Simulation summary

We ran rVV10 on a freestanding sheet of monoclinic ordered AgBr0.5Cl1.5 (Pm) (number of layers: 1) and found that its formation enthalpy is -0.42 eV per atom.

When tetragonal Au6PdMg (I4/mmm) is calculated with r2SCAN, the formation enthalpy is -0.27 eV per atom.

We ran r²SCAN+SOC on hexagonal Bi2RhMg6 (P-62m) (remark: doubtful: it includes the strain energy of another functional's geometry) and found that its formation enthalpy is -0.29 eV per atom.

When monoclinic Cu3W2Mo2YO12 (C2/m) is calculated with PBEsol (remark: doubtful), the formation enthalpy is -1.73 eV per atom.

When monoclinic BiAs3Se6 (P21/m) is calculated with PET-OMAD-S (machine-learned potential), the formation enthalpy is -0.17 eV per atom.

When tetragonal SnGe2SiTe8 (P-4) is calculated with r2SCAN (remark: doubtful: it relaxed to a cell whose proportions differ from the given one's by over 8%), the formation enthalpy is -0.08 eV per atom.

When trigonal GaInMn2La6S14 (P3) is calculated with r2SCAN (remark: not the ground state), the formation enthalpy is -1.97 eV per atom.

When monoclinic B8P2As2Bi3Sb (Pm) is calculated with PBEsol, the formation enthalpy is 0.40 eV per atom.